Simulation summary

At the optB86b-vdW level, MgPb<sub>5</sub>Se<sub>3</sub>Te<sub>3</sub> (space group P3m1) shows a volume of 38.7 Å³ per atom.

According to rev-vdW-DF2, GeVCSn (space group P3m1) has a volume of 17.9 Å³ per atom.

At the WC level, ordered InGa<sub>0.5</sub>Al<sub>0.5</sub>O<sub>3</sub> (space group P-6m2) shows a hole mass (harmonic mean over directions) of 1.782 m_e.

At the vdW-DF-cx level, Bi<sub>3</sub>Hg (space group I4/mmm) shows a volume of 28.9 Å³ per atom.

At the PBE level, PdCuNiSn (space group Pmn21) shows a volume of 14.7 Å³ per atom.

According to GFN1-xTB (tight binding), moissanite-6H (silicon carbide) ((10-10) biaxial strain, ε = +1%) has a calculated band gap of 2.19 eV. When unstrained SiC (6H, P63mc) is measured, the band gap is 3.02 eV (low temperature).

According to LDA, NiWO4 (space group P2/c) (spins ferromagnetic) (remark: doubtful: it includes the strain energy of another functional's geometry) has an energy of formation of -1.95 eV per atom. When NiWO4 (P2/c) is measured, the formation enthalpy is -270.9 kcal/mol (298 K).

At the HSE06@PBE level, a sheet of Y2S3 (on the lattice of Y2Se3) shows a calculated smallest direct gap of 3.880 eV.